formula, symmetry, method, result, measured
Ag2SnCl6, R-3, r2SCAN+rVV10, energy separation between the two highest valence bands 0.00 eV, -
HfCuCsTe₂S, Cmcm, r2SCAN+rVV10, EFG tensor eigenvalue V_zz for Te 6.80 ×10²¹ V/m²; quadrupole asymmetry parameter for tellurium 0.99; EFG tensor eigenvalue V_zz for S -3.65 ×10²¹ V/m²; quadrupole asymmetry parameter for sulfur 0.57; size of the S NMR quadrupolar coupling C_Q 6.13 MHz; max. NQR freq. (S) 3.23 MHz, -
Al₃CoMg, Pnma, DFT-r2SCAN, imaginary part of the interband dielectric function at 3 eV 17; imaginary part of the interband dielectric function at 5 eV 6.4, -
GaPt₂MgSr, I4̄m2, DFT-r2SCAN, heat of formation -0.90 eV/atom, -
Ir₄ZrHf₂Mg, R3̄m, DFT-r2SCAN, volume scaling exponent of the magnetic moment 4.08; bulk modulus B 195 GPa, -
BiNiMgLa₂, P4/mmm, r2SCAN+rVV10, L* 76; CIELAB a* -1; b* value 0.00; metric chroma C*_ab 1, -
K₃O₄Cl, Immm, DFT-r2SCAN, magnetization 0.14 T, -
ordered Cs₀.₇₅Rb₀.₂₅Au, Pmmm, DFT-r2SCAN, m_e* 0.29 mₑ, -
Ba3MoO6, C2/m, DFT-r2SCAN, m_e* 0.95 mₑ, -
AuLaBaS₃, Pnma, r2SCAN+rVV10, size of the La NMR quadrupolar coupling C_Q 31.0 MHz; max. NQR freq. (La) 6.49 MHz, -
Zn₁₁AuY, C2/m, DFT-r2SCAN, yttrium 4d density of states at the Fermi energy per eV per yttrium atom 0.82; gold 5d density of states at the Fermi energy per eV per gold atom 0.065; zinc 3d density of states at the Fermi energy per eV per zinc atom 0.007, -
Pt₃RhLa₂Sb₄, P4̄m2, DFT-r2SCAN, D(E_F) with spin-orbit interaction 0.41 per eV per atom, -
PuNiLa₂O₈, P1̄, r2SCAN+U, electron effective mass at 19° from the normal to the ab plane 0.98 mₑ; m_e* at 17° from [11̄0] 2.0 mₑ; m_e* at 17° from [110] 3.2 mₑ, -
delafossite AlCuO₂, R3̄m, DFT-r2SCAN, mean Cu Bader volume 13.1 Å3; mean Al Bader volume 3.1 Å3; mean O Bader volume 11.7 Å3, -
CrBiO₃, Pnma, r2SCAN+U, shear modulus of elasticity 87.7 GPa; Young's modulus 228 GPa; ν 0.30; mass density 8.80 g/cm^3; bulk modulus B 190 GPa; universal elastic anisotropy index 0.16, "CrBiO3 (perovskite, C2/c): density 8.715 g/cm³ (from unit-cell volume)"
In₉Cu₄Ca₁₁, Cmmm, DFT-r2SCAN, DOS at E_F 0.44 per eV per atom, -